DFT results

compound & space group & system & theory & remark & result \\
\hline
Sr$_2$ScTaO$_6$ & P4/mmm, no. 123 & in the Ba$_2$ScTaO$_6$ lattice & DFT (PBEsol) & doubtful & hole mass (harmonic mean over directions) 1.462 m_e \\
LiScHf$_2$O$_6$ & R3, no. 146 & - & vdW-DF & doubtful & hole mass (harmonic mean over directions) 3.220 m_e \\
Fr3CuAg2As2 & C2/m & - & DFT (PBEsol) & - & hole mass (harmonic mean over directions) 0.911 m_e; shear modulus (Hill average) 7.54 GPa; Young's modulus (Hill average) 20.31 GPa; Poisson's ratio (Hill average) 0.346; longitudinal speed of sound in a polycrystal 2.123 km/s \\
C$_4$H$_{14}$I$_2$CoN$_2$O$_6$ & P2$_1$/c, no. 14 & - & HSE06 hybrid DFT & - & hole mass (harmonic mean over directions) 1.762 m_e; largest spin moment on one atom 2.696 μB \\
C$_6$H$_8$Ga$_2$O$_4$ & P$\bar{1}$, no. 2 & - & HSE06+D3(BJ) & doubtful & hole mass (harmonic mean over directions) 1.207 m_e \\
Pb$_2$ZrTiO$_6$ (PZT 50/50) & P4/mmm, no. 123 & - & rSCAN & - & hole mass (harmonic mean over directions) 0.468 m_e \\
BaSbO$_3$ & C2/m, no. 12 & +0.75% [001] uniaxial strain & r2SCAN meta-GGA & doubtful & hole mass (harmonic mean over directions) 0.610 m_e \\
P$_4$Se$_2$S$_3$ & C2/c, no. 15 & - & r²SCAN+rVV10 & - & hole mass (harmonic mean over directions) 0.736 m_e; median energy of the optical transitions 4.301 eV \\